First-principles data

DFT (r2SCAN) gives Be incorporated on the C sublattice in 3C-carborundum (charge +4, Be relaxed off the site, like an interstitial beside a vacancy) an interatomic distance from Be to each of its 3 nearest C among the neighbours of Be and of its original site of 1.83 angstrom, a Be–C bond-stretching force constant k (3 closest C among the neighbours of Be and of its original site) of 4.5 eV/Å², an interatomic distance from Be to each of its 3 nearest Si among the neighbours of Be and of its original site of 2.32 angstrom, a Be–Si bond-stretching force constant k (3 closest Si among the neighbours of Be and of its original site) of 4.8 eV/Å², an interatomic distance between Be and the 4th through 6th closest of the silicon atoms adjacent to it or to its unrelaxed position of 2.33 angstrom and a longitudinal spring constant between beryllium and its 4th through 6th nearest silicon atoms among the neighbors of its relaxed and initial positions of 3.4 eV/Å².